Compound  Space group  Functional  Result  observed
FeTiSi  P-62m  DFT-r2SCAN  D_calc 5.53 g cm⁻³; energy above the convex hull of competing phases -33 meV per atom; cohesive energy 5.32 eV/atom; N(EF) 0.45 per eV per atom  FeTiSi (ordered Fe2P-type superstructure, orthorhombic, Ima2): density 5.57 g/cm³ (directly measured density)
GaYF6  R-3  DFT-PBE  D_calc 3.35 g cm⁻³; energy above the convex hull of competing phases -18 meV per atom; cohesive energy 5.09 eV/atom  -
U2Mo  Fmmm  DFT-r2SCAN  D_calc 16.81 g cm⁻³; energy above the convex hull of competing phases 88 meV per atom; cohesive energy 5.43 eV/atom; N(EF) 1.52 per eV per atom  -
L12 Zn3Mn  Pm-3m  DFT-r2SCAN  D_calc 7.54 g cm⁻³; energy above the convex hull of competing phases -25 meV per atom; cohesive energy 2.01 eV/atom; N(EF) 0.37 per eV per atom  -
potassium trifluorochromate(II)  P3_121  r2SCAN+U  D_calc 3.37 g cm⁻³; energy above the convex hull of competing phases 40 meV per atom  -
RhRuTh2Ge2  Imm2  DFT-r2SCAN  D_calc 10.46 g cm⁻³; energy above the convex hull of competing phases 54 meV per atom; cohesive energy 6.04 eV/atom; N(EF) 0.58 per eV per atom  -
Fe6Zn2C  P4/mmm  DFT-r2SCAN  D_calc 7.69 g cm⁻³; energy above the convex hull of competing phases 86 meV per atom; cohesive energy 4.21 eV/atom; N(EF) 0.59 per eV per atom  -
Pd3Mn4CaO12  Im-3  DFT-PBE  D_calc 6.39 g cm⁻³; energy above the convex hull of competing phases 100 meV per atom; cohesive energy 4.69 eV/atom  -